Calculated properties

Compound; Space group; Case; Functional; Result
Fe2CoSn; F-43m; neutral antisite Sn on the Co sublattice, 32-atom cell; DFT-r2SCAN; "DOS near E_F (about ±0.4 eV) 0.562 states/eV per atom; spin polarization near the Fermi level -42.68 %; cell spin magnetic moment 48.86 Bohr magnetons; largest atomic spin magnetic moment 3.020 Bohr magnetons"
KLaFe2O6; P4/mmm; neutral vacant K site, 40-atom cell; DFT-PBEsol; "DOS near E_F (about ±0.4 eV) 0.327 states/eV per atom; spin polarization near the Fermi level -26.40 %; cell spin magnetic moment 24.96 Bohr magnetons; largest atomic spin magnetic moment 2.426 Bohr magnetons"
Nb2MoReSe8; Pmm2; -; r²SCAN+rVV10; DOS near E_F (about ±0.4 eV) 0.464 states/eV per atom
Sc4Cu2GaAl; R-3m; neutral vacant Sc site (14-fold site), 32-atom cell; DFT-HSE06; DOS near E_F (about ±0.4 eV) 0.461 states/eV per atom